DFT (r2SCAN) gives a cadmium atom occupying an aluminum lattice site (site 1 of 2) in defect chalcopyrite HgAl2S4 (1 in 10) a lattice constant a of 5.600 Å, a lattice constant c of 10.33 Å, a mean distance from the doped site to its 4 nearest neighbours of 2.518 Å and a change in volume per atom of 1.626 %.
DFT (r2SCAN) gives a molybdenum atom occupying a hafnium lattice site in HfTi5C3 (space group C2/m, monoclinic) (1 in 4) a lattice constant a of 9.604 Å, a lattice constant b of 7.092 Å, a lattice constant c of 7.902 Å, a mean distance from the doped site to its 3 nearest neighbours of 2.095 Å and a change in volume per atom of -1.390 %.
DFT (r2SCAN) gives a copper atom occupying a manganese lattice site in K2MnSe2 (space group Ibam, orthorhombic) (1 in 6) (remark: not the ground state) a lattice constant a of 7.073 Å, a lattice constant b of 13.23 Å, a lattice constant c of 6.422 Å, a mean distance from the doped site to its 4 nearest neighbours of 2.494 Å and a change in volume per atom of -1.778 %.
DFT (r2SCAN) predicts that Hf6CuTe2 (space group P-62m) has a lattice constant a of 7.550 Å, a lattice constant c of 3.762 Å, a density of 12.42 g/cm³, a mean distance to the nearest neighbour of 2.801 Å and a mean distance from Hf to its 11 nearest neighbours of 3.099 Å.
DFT-PBEsol predicts that Zr substituting for Nb in TlNbOF4 (space group C2) (1 in 4) has a lattice constant a of 11.87 Å, a lattice constant b of 3.952 Å, a lattice constant c of 7.579 Å, a mean distance from the doped site to its 6 nearest neighbours of 2.043 Å and a change in volume per atom of -4.146 %.
DFT (r2SCAN) predicts that T-yttrium niobate has a lattice constant a of 5.199 Å, a lattice constant c of 10.98 Å, a density of 5.502 g/cm³, a mean distance to the nearest neighbour of 1.952 Å and a mean distance from Y to its 8 nearest neighbours of 2.357 Å. When YNbO4 (I41/a) is measured, a = 5.16, c = 10.89 Å (fergusonite-(Y), scheelite type) and the density is 5.7 g/cm³ (fergusonite, tetragonal, natural mineral).
DFT (r2SCAN) gives Hf2Ta4NbC7 (space group I4mm, tetragonal) a lattice constant a of 3.191 Å and a lattice constant c of 31.55 Å.
DFT (r2SCAN) gives Mg substituting for Pd (site 2 of 2) in D022 NbPd3 (space group I4/mmm) (1 in 27) a lattice constant a of 3.888 Å, a lattice constant c of 8.120 Å, a mean distance from the doped site to its 12 nearest neighbours of 2.803 Å and a change in volume per atom of 0.518 %.
DFT (r2SCAN) gives a lead atom occupying an indium lattice site (8-fold site) in ordered In0.5Al0.5As (space group Amm2, orthorhombic) (1 in 12) a lattice constant a of 16.30 Å, a lattice constant b of 5.289 Å, a lattice constant c of 5.994 Å, a mean distance from the doped site to its 8 nearest neighbours of 3.231 Å and a change in volume per atom of 1.457 %.
DFT (r2SCAN) gives Si substituting for C (next to 1 Al and 3 W) in WAlC2 (space group P3m1) (1 in 18) a lattice constant a of 3.340 Å, a lattice constant c of 5.404 Å, a mean distance from the doped site to its 4 nearest neighbours of 2.437 Å and a change in volume per atom of 3.480 %.
DFT (r2SCAN) gives a 2D sheet of Bi2SbGaTe6 a lattice constant a of 4.238 Å, a lattice constant b of 7.483 Å and a height between the outermost atoms of 7.584 Å.
DFT (r2SCAN) gives Sb substituting for S (site 3 of 3) in Rb2Ag4S3 (space group C2/m) (1 in 12) a lattice constant a of 18.16 Å, a lattice constant b of 4.293 Å, a lattice constant c of 12.18 Å, a mean distance from the doped site to its 3 nearest neighbours of 2.699 Å and a change in volume per atom of 3.103 %.